Simulation summary

crystal & system & method & remark & result \\
\hline
amorphous phase of In-Ga-Zn-O with 1:4:1 cation stoichiometry & O atom (bonded to 2 In and 1 Ga; 2.58 Å from the defect) at interstitial H (charge +1; as a hydroxyl; nearest metals Ga at 2.5 Å, Zn at 2.5 Å, In at 3.0 Å, Ga at 3.4 Å and In at 3.4 Å) & HSE06 on r2SCAN geometries & such values missed their lab check; a learned potential made the glass & C_Q(¹⁷O) 4.48 MHz \\
amorphous InGaZnO4 of low density (5.24 g/cm³) & O atom (bonded to 2 Ga and 1 Zn; 2.84 Å from the defect) at interstitial H (charge -1; as a hydroxyl; nearest metals Zn at 2.6 Å, In at 2.7 Å, In at 2.7 Å, Ga at 3.0 Å and Ga at 3.3 Å) & r²SCAN & such values missed their lab check; a learned potential made the glass; metals trap two of the electrons, and in HSE06 such forms are almost never as stable as charge +1; includes a lasting rearrangement of the glass & C_Q(¹⁷O) 5.25 MHz; asymmetry parameter η of the electric field gradient tensor 0.57 \\
amorphous Ga2O3 & O atom (bonded to 3 Ga; 2.46 Å from the defect) at an O vacancy holding two H (charge 0; as two H on metals; the missing O was bonded to 3 Ga; nearest metals Ga at 1.7 Å, Ga at 1.9 Å, Ga at 2.1 Å, Ga at 2.9 Å and Ga at 3.2 Å) & HSE06 on r2SCAN geometries & such values missed their lab check; a learned potential made the glass & C_Q(¹⁷O) 3.56 MHz \\
amorphous phase of In-Ga-Zn-O with 4:2:3 cation stoichiometry & O atom (bonded to 2 In and 2 Ga; 2.92 Å from the defect) at an O vacancy (charge 0; the missing O was bonded to 3 In and 1 Zn; nearest metals In at 1.9 Å, In at 2.2 Å, Zn at 2.3 Å, In at 2.3 Å and Zn at 3.2 Å) & r²SCAN & such values missed their lab check; a learned potential made the glass; it may ionize in a larger cell & C_Q(¹⁷O) 2.43 MHz; asymmetry parameter η of the electric field gradient tensor 0.50 \\
amorphous phase of In-Ga-Zn-O with 3:1:2 cation stoichiometry & O atom (bonded to 1 In, 1 Ga and 1 Zn at 1.80 to 2.04 Å), defect-free quenched configuration #7 & r2SCAN with semicore states & such values missed their lab check; a learned potential made the glass & C_Q(¹⁷O) 5.51 MHz \\
amorphous In-Ga-Zn oxide (In:Ga:Zn = 2:1:1) & O atom (bonded to 1 In, 1 Ga and 1 Zn; 3.13 Å from the defect) at an O vacancy holding one H (charge -1; as H on metal; the missing O was bonded to 3 In and 1 Zn; nearest metals Ga at 1.6 Å, In at 1.7 Å, In at 2.4 Å, Zn at 3.0 Å and In at 3.6 Å) & r²SCAN & such values missed their lab check; a learned potential made the glass; metals trap two of the electrons, and in HSE06 such forms are almost never as stable as charge +1 & C_Q(¹⁷O) 4.60 MHz; asymmetry parameter η of the electric field gradient tensor 0.51 \\
amorphous In-Ga-Zn oxide (In:Ga:Zn = 3:1:1) & O atom (bonded to 4 In; 2.53 Å from the defect) at an O vacancy holding one H (charge -1; as H on metal; the missing O was bonded to 2 In and 1 Zn; nearest metals Ga at 1.1 Å, Zn at 1.8 Å, Zn at 2.0 Å, In at 3.3 Å and Zn at 3.4 Å) & r²SCAN & such values missed their lab check; a learned potential made the glass; it may ionize in a larger cell; metals trap two of the electrons, and in HSE06 such forms are almost never as stable as charge +1 & C_Q(¹⁷O) 1.98 MHz; asymmetry parameter η of the electric field gradient tensor 0.54 \\
amorphous In-Zn mixed oxide with a molar In-to-Zn ratio of 2:1 & O atom (bonded to 3 In; 2.95 Å from the defect) at an O vacancy holding one H (charge +1; as H on metal; the missing O was bonded to 3 In; nearest metals In at 2.0 Å, In at 2.1 Å, In at 2.8 Å, In at 3.3 Å and In at 3.7 Å) & r²SCAN & such values missed their lab check; a learned potential made the glass & C_Q(¹⁷O) -5.62 MHz; asymmetry parameter η of the electric field gradient tensor 0.61 \\
amorphous phase of In-Ga-Zn-O with 1:1:2 cation stoichiometry & O atom (neighbours In at 2.03 Å (which has 4 O), Zn at 2.13 Å (4 O), Zn at 2.13 Å (4 O), In at 2.44 Å (6 O); 2.6 Å from the defect) at an O vacancy holding one H (charge +1; as H on metal; the missing O was bonded to 3 In and 1 Zn; nearest metals Zn at 1.9 Å, In at 2.2 Å, In at 2.3 Å, In at 2.7 Å and Zn at 3.6 Å) & r²SCAN & such values missed their lab check; a learned potential made the glass; includes a lasting rearrangement of the glass & C_Q(¹⁷O) -3.45 MHz; asymmetry parameter η of the electric field gradient tensor 0.36 \\
amorphous In2O3 & O atom (bonded to 4 In; 3.38 Å from the defect) at an O vacancy (charge 0; the missing O was bonded to 3 In; nearest metals In at 1.7 Å, In at 2.1 Å, In at 2.3 Å, In at 3.3 Å and In at 4.0 Å) & HSE06 on r2SCAN geometries & such values missed their lab check; a learned potential made the glass; the structure isn't a minimum in HSE06; it may ionize in a larger cell & C_Q(¹⁷O) 2.57 MHz \\
amorphous In-Zn mixed oxide with a molar In-to-Zn ratio of 5:1 & O atom (bonded to 3 In; 2.46 Å from the defect) at an O vacancy (charge 0; the missing O was bonded to 4 In; nearest metals In at 2.0 Å, In at 2.1 Å, In at 2.3 Å, In at 2.4 Å and In at 3.5 Å) & LAK on r2SCAN geometries & such values missed their lab check; a learned potential made the glass; it may ionize in a larger cell & C_Q(¹⁷O) 4.80 MHz \\
amorphous phase of In-Ga-Zn-O with 1:2:1 cation stoichiometry & O atom (bonded to 1 In and 3 Zn at 1.88 to 2.15 Å), defect-free quenched configuration #2 & LAK on r2SCAN geometries & such values missed their lab check; a learned potential made the glass; the sign means little, as η is near 1 & C_Q(¹⁷O) -1.67 MHz \\